Computed values

HSE06 predicts that w-Al₀.₇₅Sc₀.₂₅N with Be at 18.8% of the metal sites and charge-balancing vacancies at 6.25% of the N sites (unstressed, disorder represented by a single Al₂₇Sc₁₂Be₉N₄₅ quasirandom cell) (remark: the same calculation in r2SCAN+rVV10 missed its lab check) has an optical permittivity perpendicular to c of 4.56 and an optical permittivity along c of 4.77. HSE06 at r²SCAN's lattice predicts that an O–P defect pair (Oᵢ–P_Si) in alpha-quartz silicon dioxide (charge +1, C1 symmetry, local vibrational mode: the highest of 2, shared by the defect's P and O, in a phonon gap) (remark: its lab check passed, but had no case like this) has a harmonic wavenumber of 1085 cm-1. HSE06 ΔSCF on r²SCAN+rVV10 geometries gives a C atom (bonded to 3 F and C; C-F 1.33 to 1.39 Å, C-C 1.51 Å) of intact adsorbed hexafluoroacetylacetone (enol) on pristine am-InGaZnO₄ surface (at a coverage of 0.86/nm²) (remark: not checked against measurements; one small patch, and a learned potential made the glass; at best metastable, as a reacted form is lower; a bond of the surface opens) a core-level C 1s binding-energy shift (relative to C bonded to 3 F and C in gaseous Hhfac, 1.32, 1.34, 1.35 and 1.54 Å from its heavy neighbours) of -0.51 eV. RPBE predicts that indium(III) phosphide (F4̄3m) (stretched along [111], otherwise unconstrained) (remark: the same calculation in r2SCAN missed its lab check) has an ideal tensile strength (first peak of the true stress) of 9.29 GPa. PBEsol ΔSCF on r²SCAN geometries gives a vacancy of Ga next to a vacancy of O in beta-Ga2O3 (C2/m) (charge -1, on the Ga site with 4 O at 1.84 to 1.87 Å, the Ga site with 4 O at 1.84 to 1.87 Å, the O site with 3 Ga at 1.84 to 1.94 Å and the Ga site with 4 O at 1.84 to 1.87 Å, atom: O with 3 Ga at 1.89 to 1.94 Å, 2.0 Å from the defect) (remark: such values missed their lab check) a core-level O 1s binding-energy shift (relative to the same site in the perfect crystal) of -1.56 eV and a core-level O 1s binding-energy shift (relative to the mean over O's sites in the perfect crystal) of -1.45 eV. HSE06 on r²SCAN+rVV10 geometries gives polar o-HfO₂ with 12.5% of the cations replaced by Al and 3.12% of the O sites left vacant as compensation ((001) film, biaxial strain ε = 0%, one quasi-random cation arrangement in a Hf₂₈Al₄O₆₂ cell) (remark: not checked against measurements; a more distorted form of the stress-free polar phase is lower) a calculated band gap (counting any defect levels) of 5.5 eV. HSE06 gives a Mn atom occupying a Ga lattice site in 3C-gallium(III) phosphide (most stable configuration of each charge state) (remark: not checked against measurements) a change in formation energy at a hydrostatic volume change of -1.5% (charge -1, Fermi level at the valence band top) of 34 meV, a change in formation energy at a hydrostatic volume change of +1.5% (charge -1, Fermi level at the valence band top) of -35 meV, a change in formation energy at -2% biaxial strain in the (001) plane in the most favourable orientation (charge -1, Fermi level at the valence band top) of -40 meV, a change in formation energy at +2% biaxial strain in the (001) plane in the most favourable orientation (charge -1, Fermi level at the valence band top) of -200 meV, a change in formation energy at -1% strain under uniaxial stress along [110] in the most favourable orientation (charge -1, Fermi level at the valence band top) of -49 meV and a change in formation energy at +1% strain under uniaxial stress along [110] in the most favourable orientation (charge -1, Fermi level at the valence band top) of -48 meV. r²SCAN+rVV10 predicts that the reaction Si-O + HF → Si-F + H-O of one molecule with one Si-O bond in non-crystalline SiOₓ of composition x = 1.75 (Si₄₀O₇₀ cell) (for cleavage of one 1.63 Å bond selected for a low transition-state energy, where the attacked Si has 4 O neighbors and the departing O has 2 Si neighbors, with an Si–O–Si angle of 119°) (remark: this method missed its lab check on reaction energies; the glass is a bond-switching model; the attacked bond doesn't fully break) has a reaction energy (from the free gas and the empty glass, negative if favourable) of -0.13 eV. PBEsol gives a Re-vacancy complex (V_Nb–Re_Nb) in bcc niobium metal (at the energy minimum of the migration path) (remark: this method missed its lab check) a relaxation volume of -11.4 Å³. rev-vdW-DF2//r²SCAN+rVV10 predicts that the reaction O-H* + Hf(OtBu)4 → O-Hf(OtBu)3* + tBuOH (Hf(OtBu)4 = tetrakis(tert-butoxo)hafnium) at a full inhibitor layer of aniline (bound by aniline + OH* → C6H6N* + H2O; 4.2 per nm²), less one molecule per cell, on a-HfO₂ slab with 6.7 surface OH per nm² (1.19 nm² supercell) (remark: not checked against measurements; a surface atom is drawn up, over an unknown barrier; an unconfirmed saddle; one patch of a glass that a learned potential made) has a transition-state energy (relative to the separated reactants) of 0.63 eV and a shift of the transition-state energy by the inhibitor (inhibited less uninhibited surface, each at its best site) of 2.14 eV. B2GP-PLYP-D3(BJ)//ωB97X-D3(BJ) gives cleavage of the SbH(NH₂)–H bond in gas-phase SbH₂(NH₂) (remark: not checked against measurements) a bond dissociation energy at 0 K of 2.60 eV. PBEsol ΔSCF on r²SCAN+rVV10 geometries predicts that a surface Mo atom (bonded to 10 Mo, and to Cl of the adsorbate; level with the adsorbate-free surface's top heavy atom; one of 6 alike) beside reacted InCl3 (split into In (on Mo) and 3 × Cl (on Mo)) on pristine Mo(110) (at a coverage of 0.89/nm²) (remark: its lab check passed, but had no case like this; other products may be lower) has a core-level Mo 3d5/2 binding energy (from the Fermi level, calibrated to one measured line) of 227.72 eV and a core-level Mo 3d5/2 binding-energy shift (relative to the substrate's own line) of -0.18 eV. PBE0-D3(BJ) gives the gas-phase reaction MoOF → MoO + F a reaction enthalpy at 298 K of 572.8 kJ/mol and a reaction entropy at 298 K and 1 bar of 112 J/(mol K). rev-vdW-DF2 gives the reaction Al(Me-amd)(CH3)2* → Al(CH3)2* + Me-amd* on Al-terminated RuAl(100) (Me-amd: N,N'-dimethylacetamidinate) a Al-N distance in the transition state (breaking bond) of 3.81 Å, a magnitude of the transition state's imaginary frequency (rigid slab) of 76 cm-1, a net Bader charge on the adsorbate in the transition state of -0.84 e and a zero-point correction to the forward barrier of 0.01 eV. ωB97M-V//ωB97X-D3(BJ) gives the gas-phase dissociative electron attachment e⁻ + BH2(CF3) → BH2⁻ + CF3 (remark: not checked against measurements; a ground state's spin is unsure) a thermochemical threshold energy at 0 K of 4.23 eV. r²SCAN+rVV10 gives polar o-Hf₀.₅Zr₀.₅O₂ with 6.25% of the cations replaced by Sc and 1.56% of the O sites left vacant as compensation ((001) film, +3% biaxial strain, Hf₁₅Zr₁₅Sc₂O₆₃ SQS cell, single domain, axis 1 = long axis, axis 3 ∥ P (fluorite reference)) (remark: not checked against measurements) a piezoelectric constant e33 of -2.29 C/m², a piezoelectric constant e31 of -3.56 C/m², a piezoelectric constant e32 of -2.12 C/m², a piezoelectric constant e15 of -0.69 C/m² and a piezoelectric constant e24 of 0.34 C/m². RPBE ΔSCF on r²SCAN+rVV10 geometries gives a surface Ru atom (bonded to 4 H and 9 Ru; 0.1 Å above the adsorbate-free surface's top heavy atom) beside reacted Br2 (split into 2 × Br (on Ru)) on ruthenium (0001) bearing a complete H adlayer in the fcc positions (at a coverage of 0.99/nm²) (remark: other products may be lower) a core-level Ru 3d5/2 binding energy (from the Fermi level, calibrated to one measured line) of 279.97 eV and a core-level Ru 3d5/2 binding-energy shift (relative to the substrate's own line) of -0.02 eV. B2GP-PLYP-D3(BJ)//ωB97X-D3(BJ) predicts that the ZrO(OH)⁺ + OH⁻ channel in the electron-impact ion-pair dissociation of gas-phase ZrO(OH)₂ (remark: not checked against measurements) has a thermochemical threshold energy at 0 K of 10.16 eV. HSE06-D3(BJ)//r²SCAN+rVV10 predicts that the etch reaction YF3(s) + 3 HCl(g) → YCl3(g) + 3 HF(g) of YF₃ bulk (Pnma) (remark: only r2SCAN+rVV10 has a lab check's verdict) has an overall reaction energy per atom removed of 4.44 eV. CCSD(T)//ωB97X-D3(BJ) predicts that the electron-impact fragmentation of Si(SiH₃)Cl₂ gas into the anion SiCl₂⁻ and the cation SiH₃⁺ (remark: not checked against measurements) has a thermochemical threshold energy at 0 K of 8.43 eV. DLPNO-CCSD(T)/CBS//B3LYP-D4 plus ωB97M-V/SMD solvation predicts that the aqueous cleavage of the Si-N bond of Si(NHSiH3)2F-NHSiH3 (a cluster model of silicon nitride) by acid hydrolysis with H3O⁺ (3 further explicit waters, etchant at 1 mol/L, associative path) (remark: this method missed its lab check) has a Gibbs energy of the reactant complex relative to the separated reactants (25 °C) of 37.5 kJ/mol, a Gibbs energy of the first transition state relative to the separated reactants (Si-O forms, 25 °C) of 46.7 kJ/mol, a Gibbs energy of the first intermediate relative to the separated reactants (adduct, 25 °C) of 26.4 kJ/mol, a Gibbs energy of the second transition state relative to the separated reactants (H transfer, 25 °C) of 47.8 kJ/mol, a Gibbs energy of the second intermediate relative to the separated reactants (adduct, 25 °C) of 27.8 kJ/mol and a Gibbs energy of the third transition state relative to the separated reactants (H transfer, 25 °C) of 41.1 kJ/mol. CCSD(T)//ωB97X-D3(BJ) gives the polar dissociation of an isolated ScOF molecule to ScF⁺ and O⁻ by electron impact (remark: not checked against measurements) a thermochemical threshold energy at 0 K of 12.04 eV. ωB97M-V/C-PCM//B3LYP-D4 predicts that the Si(OH)₂F-OSiH₃ + HF₂⁻ + NH₄⁺ reaction (aqueous, Si-O cleavage, SiO₂ cluster model) (3 additional explicit water molecules, 1 M preassociated etchant, associative pathway) (remark: this method missed its lab check; the change with temperature is unreliable) has a log10 of the Eyring rate per bond in s⁻¹ (80 °C, 1 mol/L of preassociated etchant) of 5.3. r²SCAN+rVV10 gives magnesium-doped HfO₂, antipolar orthorhombic phase (Pbca), 6.25% of cation sites doped, 3.12% of oxygen sites vacant as compensation (unstressed, disorder represented by a single Hf₃₀Mg₂O₆₂ quasirandom cell) (remark: not checked against measurements) an energy relative to the polar Pca21 phase of -13.3 meV per formula unit. ωB97M-V/C-PCM//B3LYP-D4 predicts that the aqueous cleavage of the Ge-Si bond of Ge(OSiH3)3-SiH3 (a cluster model of SiGe under its native oxide) by HF2⁻ (3 further explicit waters, etchant at 1 mol/L, associative path) (remark: this method missed its lab check) has a Gibbs energy of the reactant complex relative to the separated reactants (25 °C) of 37.5 kJ/mol, a Gibbs energy of the first transition state relative to the separated reactants (Ge-F forms and 2 H transfers, 25 °C) of 42.8 kJ/mol, a Gibbs energy of the first intermediate relative to the separated reactants (adduct, 25 °C) of 24.6 kJ/mol, a Gibbs energy of the second transition state relative to the separated reactants (Ge-F forms and H transfer, 25 °C) of 70.9 kJ/mol, a Gibbs energy of the second intermediate relative to the separated reactants (adduct, 25 °C) of 63.7 kJ/mol and a Gibbs energy of the third transition state relative to the separated reactants (Ge-Si breaks and H transfer, 25 °C) of 171.2 kJ/mol. HSE06 predicts that the C self-interstitial in 4H-silicon carbide (P6₃mc) (spin magnetic moments of 1 and 2 μB in charge states +1 and 0, respectively) (remark: the spin is unsure; such barriers missed their lab check, and real ones can be far lower) has a classical capture barrier from the configuration-coordinate curves (electron capture at charge +1) of 0.70 eV, a Marcus capture barrier (electron capture at charge +1) of 0.64 eV and a Marcus capture barrier (hole capture at charge 0) of 0.62 eV. PBEsol on r²SCAN geometries gives an Ru atom inserted into amorphous Si₃N₄ (Fermi level at the middle of the band gap) (remark: not checked against measurements; a learned potential made the glass; the guest binds to a flaw of the glass in some cells) a most stable charge state of 0.00 e. transition-state theory on RPBE with PBEsol's prefactor gives an isolated Rh adatom at an Ti-alloyed A-type step edge on Rh(111) (Ti in alternate edge sites) (remark: the same calculation in r2SCAN+rVV10 missed its lab check on barriers; the added element's arrangement is assumed; the prefactor is assumed, and may be tenfold off) a rate per path of descending the step by exchange (25 °C) of 1.4e+10 s⁻¹ and a rate per path of descending the step by exchange (100 °C) of 3.9e+10 s⁻¹. ωB97M-V/SMD//B3LYP-D4 predicts that the reaction of the HF₂⁻ anion with SiH₂(OH)–GeH₃ (model compound for SiGe) that cleaves the Si–Ge linkage in water (with 3 extra explicit water molecules and 1 M etchant, via an associative route) (remark: this method missed its lab check) has a Gibbs energy of the product complex relative to the separated reactants (25 °C) of -96.9 kJ/mol. r²SCAN + T-matrix and Boltzmann transport gives a substitutional Pd dopant in cubic diamond (carbon) (charge state -1, 3 unpaired electrons, free-carrier scattering neglected, defect concentration 1 × 10²⁰ cm⁻³) (remark: this method missed its lab check on dopants that give free carriers; leaves out scattering by the defect's spin or reorientation) a mean phonon-defect scattering rate (4 THz) of 12 ns⁻¹, a mean phonon-defect scattering rate (6 THz) of 960 ns⁻¹, a mean phonon-defect scattering rate (8 THz) of 56 ns⁻¹, a mean phonon-defect scattering rate (12 THz) of 48 ns⁻¹, a mean phonon-defect scattering rate (16 THz) of 110 ns⁻¹ and a mean phonon-defect scattering rate (24 THz) of 120 ns⁻¹. r2SCAN gives a Mo vacancy in alpha-molybdenum disilicide (I4/mmm) (remark: not checked against measurements) a relaxation volume of -3.1 Å³, a slope of the formation energy with tensile biaxial strain in the (001) plane of 103 meV/% and a slope of the formation energy with tensile strain under uniaxial stress along [100] of 39 meV/%. r²SCAN+rVV10 gives the etch step *AlF + *N + HF(g) + H2O(g) → *AlF-F + *N-H + H2O(g) (HF splitting its H-F bond over AlF and N, with H2O as the proton's relay) on AlN(0001), with three F for every four top Al atoms (site with one N having initial d(N–Al) = 1.91, 1.93, 1.94, 1.95 Å, cell area 1.00 nm²) (remark: the polar slab has an unscreened field) a zero-point correction to the co-adsorption energy of both molecules before reaction of 0.22 eV.